Calculated properties

AlGa₂PSb₂ (P3m1, #156) (+1% (101̄0) biaxial strain) was studied in HISS, where its E_strained − E_unstrained equals 2.316 meV/atom and its mean biaxial stress (tension positive) equals 1.423 GPa.
GaIn₃S₃Te (Pm, #6) (+0.5% (001) biaxial strain) was studied in DFT (PBEsol), where its E_strained − E_unstrained equals 0.242 meV/atom and its mean biaxial stress (tension positive) equals 0.311 GPa.
Within SCAN+rVV10, CdHfN₂ (R3̄m, #166) (-0.8% (0001) biaxial strain) is found to have an E_strained − E_unstrained of 2.493 meV/atom and a mean biaxial stress (tension positive) of -3.793 GPa.
Within BLYP, Mg3ZnO4 (P3m1) (-2% uniaxial strain along [0001]) is found to have an E_strained − E_unstrained of 2.515 meV/atom and an applied uniaxial stress (σ > 0 for tension) of -3.135 GPa.
Within r2SCAN+rVV10+SOC, Pb₅Rh₄Sn₃ (P4̄3m, #215) (+2.4% uniaxial strain parallel to [110]) is found to have an E_strained − E_unstrained of 1.136 meV/atom and an applied uniaxial stress (σ > 0 for tension) of 1.062 GPa.
Al₂As₃Ga (I4̄m2, #119) (-1% uniaxial strain parallel to [001]) was studied in GFN1-xTB (tight binding), where its E_strained − E_unstrained equals 0.318 meV/atom and its applied uniaxial stress (σ > 0 for tension) equals -0.466 GPa.
Within SCAN+rVV10, Pt₃Si₃Ti₂Zr (P3m1, #156) (+2% biaxial strain in (0001), no Poisson relaxation) is found to have an E_strained − E_unstrained of 17.64 meV/atom and a mean biaxial stress (tension positive) of 7.849 GPa.
GaInN₄Sc₂ (Cmmm, #65) (+3.6% biaxial strain in (100), no Poisson relaxation) was studied in DFT (PBEsol), where its E_strained − E_unstrained equals 39.20 meV/atom and its mean biaxial stress (tension positive) equals 14.84 GPa.